First-principles data

We ran HSE06 hybrid DFT on Al in an interstitial position in BN (F-43m, #216) (remark: the guest may have taken a host atom's site) and found that its nearest-neighbor Al-N distance (charge state +3) is 1.74 angstrom, its nearest-neighbor Al-N distance (charge state +1) is 1.75 angstrom, its nearest-neighbor Al-N distance (charge state 0) is 1.77 angstrom and its nearest-neighbor Al-N distance (charge state -1) is 1.78 angstrom.

We ran HSE06 ΔSCF on r2SCAN+rVV10 geometries on a C atom (bonded to 3 H and C) of intact adsorbed Si(nPr)(OMe)3 on dehydrated amorphous SiO2 surface exposing strained silicon atoms and bearing 1.4 free OH groups per square nanometer (surface concentration Γ = 0.69 nm⁻²) (remark: its lab check passed, but had no case like this; one small patch, and a learned potential made the glass; the surface is metastable, as it has a lower form) and found that its C 1s XPS binding energy referred to the vacuum level of the surface before adsorption and calibrated to a single measured peak is 291.04 eV.